Calculated properties

r2SCAN ΔSCF on r2SCAN+rVV10 geometries run on hydroxyl-covered monoclinic HfO2(-111) with OH densities of 2.3 nm⁻² (terminal) and 2.3 nm⁻² (bridging), surface Hf atom (bonded to 6 O, and to N of the adsorbate; 1.8 Å below the adsorbate-free surface's top heavy atom) beside intact adsorbed 1,2,4-triazole, θ = 0.76 nm⁻² (remark: its lab check passed, but had no case like this; its calibration, in a metal, may not carry over; less sure for a transition metal in a compound) finished: Hf 4f7/2 XPS peak position on a binding-energy scale zeroed at the adsorbate-free surface's vacuum level and calibrated with one measured line = 21.44 eV